r²SCAN run on film of TiRh3 on ZnO (000-1) finished: interface energy = -0.20 J/m²
r²SCAN run on film of Sc on CdTe (001) finished: interface energy = -1.20 J/m²
r²SCAN run on NiSi2 on ZnO(10-10) finished: interface energy = 0.90 J/m²
r²SCAN run on film of CrSi on c-BN (110) finished: interface energy = 4.01 J/m²
r²SCAN run on film of VP4 on ZnO (000-1) finished: interface energy = 0.98 J/m²
r²SCAN run on film of LaSe on c-BN (001) finished: interface energy = 3.13 J/m²
r²SCAN run on film of YZn on 4H-SiC (0001) finished: interface energy = 1.43 J/m²
r²SCAN run on film of NbB2 on O-terminated diamond (111) finished: interface energy = -5.03 J/m²
r²SCAN run on film of ZrC on GaN (0001) finished: interface energy = 0.39 J/m²
r²SCAN run on film of CaAg on 6H-SiC (000-1) finished: interface energy = 1.46 J/m²
r²SCAN run on film of C49-TiSi2 on AlGaAs2 (110) finished: interface energy = 1.29 J/m²
r²SCAN run on Ta2Si on Si(001), with segregated Sb finished: interface energy = 1.51 J/m²